{"formula": "regular Hf-O bond near the interface of monoclinic HfO2(001) on amorphous SiO2", "case": "0.3 Å into the monoclinic HfO2 from interface 1, total charge 0, reaction: Hf-O + H2O → Hf-OH + H-O", "xc": "RPBE", "remark": "one path at one site in one model; not checked against measurements", "energy change from the isolated neutral site and gaseous H2O to the initial state [eV]": -0.09, "relative energy of the transition state (zero: separated neutral site and H2O gas molecule) [eV]": 1.23, "energy change from the isolated neutral site and gaseous H2O to the final state [eV]": 0.47}
{"formula": "O vacancy near the interface of orthorhombic Hf0.5Zr0.5O2(100) on amorphous SiO2", "case": "1.8 Å into the amorphous SiO2 from interface 1, total charge 0, reaction: Si-Si + H2O → Si-OH + H-Si", "xc": "HSE06", "remark": "one path at one site in one model; not checked against measurements", "energy change from the isolated neutral site and gaseous H2O to the initial state [eV]": -0.48, "relative energy of the transition state (zero: separated neutral site and H2O gas molecule) [eV]": 1.74, "energy change from the isolated neutral site and gaseous H2O to the final state [eV]": -0.14}